Calculated properties

DFT (LDA) run on Cs2TaI6 (Fm-3m), (111) surface, 6.6 Å film (remark: doubtful: it includes the strain energy of another functional's geometry) finished: surface energy per unit area = 0.11 J m⁻²
DFT (r2SCAN) run on Ru2SiTi (Fm-3m), (110) surface plane, thickness t = 6.3 Å finished: surface energy per unit area = 2.69 J m⁻²
SevenNet-l3i5 (machine-learned potential) run on GeNi2SiTi2 (Pmc21), (110) surface plane, thickness t = 9.7 Å finished: surface energy per unit area = 2.00 J m⁻²
MACE-MPA-0 (machine-learned potential) run on Rh3Sb4Sr2 (Fmmm), (001) surface plane, thickness t = 19.9 Å finished: surface energy per unit area = 0.18 J m⁻²
DFT (LDA) run on Ru3Si2W (P4/mmm), (101) surface plane, thickness t = 11.0 Å (remark: doubtful: it includes the strain energy of another functional's geometry) finished: surface energy per unit area = 3.13 J m⁻²
MS-B86bl run on Ag3Al3Cu2 (P3m1), (11-20) surface plane, thickness t = 7.1 Å (remark: doubtful: it includes the strain energy of another functional's geometry) finished: surface energy per unit area = 0.96 J m⁻²
DFT (r2SCAN) run on In3Pt2Y2 (C2/m), (001) surface plane, thickness t = 13.6 Å finished: surface energy per unit area = 1.05 J m⁻²
MACE-MPA-0 (machine-learned potential) run on Al5Co4Cu (P4/mmm), (101) surface plane, thickness t = 11.1 Å finished: surface energy per unit area = 2.42 J m⁻²